DFT results

formula, symmetry, case, theory, result, measured
cubic MnO3Sr, -, -, r2SCAN+rVV10, Hill shear modulus 128.8 GPa; Hill-averaged Young's modulus 319.3 GPa; largest local spin magnetic moment μ_spin 2.679 μB; Poisson's ratio (Voigt–Reuss–Hill average) 0.239; v_L (polycrystal) 8.045 km s⁻¹; polycrystalline transverse sound velocity 4.709 km s⁻¹, "ordered moment = 2.6 μB (cubic perovskite, for Mn)"
GeSb4Se8Sn, No. 8, "(010) biaxial strain, ε = -3%", PET-OMat-S (machine-learned potential), E_strained − E_unstrained 9.994 meV per atom; mean biaxial stress (tension positive) -2.039 GPa, -